Computed values

- rhombohedral CGe4Si3Sn2 [R3m], (0001) in-plane biaxial strain of -1.5%: PET-OMAD-S (machine-learned potential) E_strain 4.648 meV atom⁻¹, mean in-plane stress σ∥ (positive = tensile) -2.379 GPa
- HfSTe, two-dimensional (2D) nanosheet, +1.5% in-plane biaxial strain: PET-MAD-S 1.6+D3(BJ) (machine-learned potential) E_strain 4.365 meV atom⁻¹, mean normal membrane stress (tension positive) 1.169 N/m